First-principles data

1. interstitial H in the HfO₂/Si(001) interface region, 0.7 Å into the amorphous HfO2 from interface 1, the upper (001) face of Si against HfO2, bonded to 1 O at charge +1, bonded to 1 Hf + 1 Si at charge -1: HSE06 (remark: one site in one model; one charge is only metastable; its depth differs with its charge; this method missed its lab check) transition level above valence band of Si (+1/-1) 1.35 eV, transition level below conduction band of Si (+1/-1) -0.22 eV, transition level above valence band of amorphous HfO2 (+1/-1) 3.54 eV, transition level below conduction band of amorphous HfO2 (+1/-1) 2.01 eV
2. Pt substituting for Si near the interface between SiO₂ and Si(001), 3.6 Å into the Si from interface 1: r²SCAN (remark: one site in one model) transition level above valence band of Si (0/-1) 0.60 eV
3. O vacancy near the interface of HfO2/SiO2 on Si(001) (model 2), 0.6 Å into the amorphous SiO2 from interface 3, the second interface of SiO2 with HfO2, at a site bonded to 1 Hf + 1 Si: HISS (remark: one site in one model; a metastable level in HSE06; the same calculation in HSE06 missed its lab check) transition level above valence band of Si (+1/0) 0.18 eV